Simulation summary

Crystal  Symmetry  Method  Remark  B/G  Longitudinal sound velocity [km s⁻¹]  S-wave velocity V$_{S}$ [km s⁻¹]  Average acoustic velocity [km s⁻¹]  Θ$_{D}$ [K]  Amorphous limit of the lattice thermal conductivity [W/(m K)]
Ba-La-Ga compound BaLaGa  P4/nmm  r²SCAN  metallic, and in good metals electrons carry most of the heat  1.89  2.87  1.60  1.78  160  0.31
AgNbTeO$_{6}$  P$\bar{3}$1c  r²SCAN  -  3.59  4.36  1.97  2.22  276  0.81
BaSm2O4  Pnma  r²SCAN  -  2.02  5.10  2.78  3.10  363  0.91
Mg$_{2}$Zr$_{4}$CN  P$\bar{3}$m1  r²SCAN  metallic, and in good metals electrons carry most of the heat  1.87  5.91  3.30  3.68  413  0.99
ZrAu2Zn  Fm-3m  r²SCAN  metallic, and in good metals electrons carry most of the heat  6.79  3.68  1.29  1.47  167  0.51
SrCuScTe$_{2}$Se  Cmcm  r2SCAN+rVV10  -  1.65  4.09  2.37  2.63  266  0.57
SrLa$_{2}$Si$_{6}$ (strontium lanthanum silicide)  P6/mmm  r²SCAN  metallic, and in good metals electrons carry most of the heat  3.47  4.73  2.16  2.43  259  0.64
PtSe2  R-3m  r2SCAN+rVV10  -  1.95  2.90  1.60  1.78  188  0.42
monoclinic Rb$_{2}$MoO$_{4}$  -  r²SCAN  -  2.81  3.31  1.63  1.83  199  0.49
Ca2IrPd3Ga4  P-4m2  r²SCAN  metallic, and in good metals electrons carry most of the heat  3.87  4.24  1.86  2.10  236  0.63
Ag$_{6}$SbF$_{12}$  R$\bar{3}$  r²SCAN  metallic, and in good metals electrons carry most of the heat  10.3  3.06  0.90  1.02  122  0.43
WIr2Pt  Ama2  r²SCAN  metallic, and in good metals electrons carry most of the heat  2.36  5.06  2.63  2.95  358  0.96
LiFeGeO4  Imma  r2SCAN+U  -  1.74  7.33  4.18  4.64  638  1.9
C$_{4}$H$_{5}$N$_{3}$S  P$\bar{1}$  r2SCAN+rVV10  -  2.54  3.63  1.84  2.07  283  0.86
Ti-Cr-Fe compound Ti$_{5}$CrFe$_{4}$  P4/mmm  r²SCAN  metallic, and in good metals electrons carry most of the heat  1.76  7.01  3.99  4.43  561  1.5
InHf$_{2}$(PO$_{4}$)$_{3}$  R$\bar{3}$c  r²SCAN  -  2.41  6.53  3.38  3.78  460  1.2